DFT results

Crystal  Symmetry  System  expt.  Method  Result
zinc-blende GaN  F-43m  at 4.5 GPa  GaN (3C, F-43m) at ambient pressure: a = 4.52 Å (298 K); GaN (zincblende, F-43m) at ambient pressure: density = 6.095 g/cm³  DFT-PBE  lattice constant a 4.512 Å; density 6.056 g/cm³; mean distance to the nearest neighbour 1.954 Å; shortest distance from Ga to its first shell of neighbours 1.954 Å; longest distance from Ga to its first shell of neighbours 1.954 Å; change in volume -2.464 %
Nb4AlC3  P63/mmc  pressure: 2 GPa  Nb4AlC3 (MAX phase, P63/mmc) at ambient pressure: a = 3.12, c = 24.12 Å; Nb4AlC3 (P63/mmc) at ambient pressure: density = 6.98 g/cm³  DFT-PBEsol  lattice constant a 3.112 Å; lattice constant c 24.04 Å; density 7.158 g/cm³; mean distance to the nearest neighbour 2.261 Å; shortest distance from Al to its first shell of neighbours 2.865 Å; longest distance from Al to its first shell of neighbours 3.112 Å